Simulation summary

[r2SCAN with HSE06 band edges] Zn3BeSe4 [I-42m], substitutional F impurity at the Se site (F_{Se}), defect formation energy minimized over growth conditions: E_form at the VBM (q = +1) = 0.56 eV, E_form at the VBM (q = -1) = 4.40 eV, E_form at the VBM (q = -2) = 7.73 eV, E_form at the VBM (q = -3) = 11.34 eV
[r2SCAN+rVV10 with HSE06 band edges] ordered GeSe0.5S0.5 [P2_1/m], substitutional Ga impurity at the Ge site (Ga_{Ge}), 2e site at (0.36, 0.25, 0.88), most favorable growth conditions for the defect: E_form at the VBM (q = 0) = 1.10 eV, E_form at the VBM (q = -1) = 1.57 eV
[hybrid DFT (HSE06)] Ge(SeO3)2 [Pa-3], substitutional S impurity at the O site (S_{O}) (remark: further charges may be stable): transition level ε(4+/2+) measured from the VBM = 1.24 eV, transition level ε(4+/2+) measured down from the CBM = 3.86 eV, transition level ε(2+/0) measured from the VBM = 1.32 eV, transition level ε(2+/0) measured down from the CBM = 3.77 eV, transition level ε(0/-) measured from the VBM = 4.81 eV, transition level ε(0/-) measured down from the CBM = 0.28 eV
[DFT (r2SCAN)] Pd8Al21 (110) surface [I4_1/a], terminated by Al (out of 3 Al) over Al, PdAl and 3 Al: WF = 4.39 eV